DD-PBE0 on HSE06 geometries gives In(Hf) in ferroelectric orthorhombic hafnium oxide (charge 0, spin 1/2, about C1 symmetry, nucleus: O with 2 Hf at 2.04 to 2.14 Å, 1 O at 2.32 Å and 1 In at 2.47 Å, with the most spin) (remark: a lower, rearranged state exists; the electron may be partly the host's own) an isotropic ¹⁷O hyperfine constant A_iso of -39.5 MHz, a uniaxial hyperfine constant b of the oxygen-17 nucleus (A∥ = a + 2b) of -83.4 MHz, a quadrupolar coupling constant χ of oxygen-17 of -9.34 MHz and a spin density integrated over the atom's Voronoi cell of 0.525 electrons.
DD-PBE0 on HSE06 geometries predicts that the N(O)–Hf(Al) complex in α-alumina (charge -1, spin 1/2, about C1 symmetry, nucleus: O with 3 Al at 1.81 to 2.05 Å and 1 Hf at 2.21 Å, 2.21 Å from the atom with the most spin) has an isotropic ¹⁷O hyperfine constant A_iso of -12.0 MHz, a uniaxial hyperfine constant b of the oxygen-17 nucleus (A∥ = a + 2b) of -3.84 MHz and a spin density integrated over the atom's Voronoi cell of 0.044 electrons.
PBEsol on HSE06 geometries predicts that the W(Hf)–Si(Hf) complex in ordered Hf0.5Zr0.5O2 (#7) (polar orthorhombic phase, Hf and Zr in alternate (001) planes, charge 0, spin 1, about C1 symmetry, nucleus: O with 1 W at 2.06 Å, 1 Hf at 2.10 Å and 1 Zr at 2.14 Å, 2.06 Å from the atom with the most spin) has an isotropic ¹⁷O hyperfine constant A_iso of 3.19 MHz, a uniaxial hyperfine constant b of the oxygen-17 nucleus (A∥ = a + 2b) of 1.94 MHz, a quadrupolar coupling constant χ of oxygen-17 of 2.06 MHz and a spin density integrated over the atom's Voronoi cell of 0.082 electrons.
hybrid DFT (HSE06) predicts that vanadium on the zirconium site in monoclinic zirconia (charge +2, spin 1/2, about C1 symmetry, nucleus: O with 4 Zr at 2.15 to 2.30 Å, 2.54 Å from the atom with the most spin) (remark: a lower, rearranged state exists) has an isotropic ¹⁷O hyperfine constant A_iso of -4.69 MHz, a uniaxial hyperfine constant b of the oxygen-17 nucleus (A∥ = a + 2b) of -3.64 MHz, a quadrupolar coupling constant χ of oxygen-17 of -0.74 MHz, an asymmetry of the EFG tensor of 0.86, a spin density integrated over the atom's Voronoi cell of 0.018 electrons and a N_s↑ − N_s↓ in the atom's PAW sphere of 0.001 electrons.